Computed values

Within r²SCAN with HSE06 band edges, ScIn3 on top of c-BN(110) (remark: this method failed its lab check) is found to have an n-type barrier height of 2.23 eV and a p-type barrier height of 3.55 eV.